{"formula": "N dangling bond (backed by two Si) near the interface of SiO2 on Si3N4 (model 2)", "case": "1.6 Å into the a-Si₃N₄ from interface 2", "xc": "HSE06", "remark": "one site in one model; one charge is only metastable; the glass itself may hold the carrier; this method missed its lab check", "transition level above valence band of amorphous Si3N4 (+1/0) [eV]": -0.54}
{"formula": "interstitial H near the interface of amorphous Al2O3 on amorphous Si3N4", "case": "3.8 Å into the amorphous Si3N4 from interface 2, bonded to 1 N at charge +1, bonded to 1 Si at charge -1", "xc": "TASK", "remark": "one site in one model; a metastable level in HSE06; its rebonding leaves an atom further out short of a bond; the H stays a proton, with its electrons on the stack's own atoms; the same calculation in HSE06 missed its lab check", "transition level above valence band of amorphous Si3N4 (+1/0) [eV]": 2.89}